Pt2NbMg (space group #123)
functional: LDA
shear modulus (Hill average): 104.2 GPa
Young's modulus (Hill average): 266.2 GPa
elastic constant C11: 357.8 GPa
elastic constant C12: 90.41 GPa
elastic constant C13: 155.6 GPa
elastic constant C33: 276.3 GPa